DFT results

KCa$_{2}$Ta$_{3}$O$_{10}$ (space group P2$_{1}$/c) was studied in r2SCAN meta-GGA, where its net moment equals 0.00 μB per atom.
Within r2SCAN meta-GGA, Ru3Be (space group R-3m) is found to have an energy of formation of 0.05 eV per atom.
Nb$_{2}$N$_{3}$(301) (space group Pnma) was studied in DFT-LDA, where its work function equals 5.30 eV.
ordered Ga$_{0.5}$Al$_{0.5}$P (space group Pmc2$_{1}$) was studied in r2SCAN meta-GGA, where its net moment equals 0.00 μB per atom.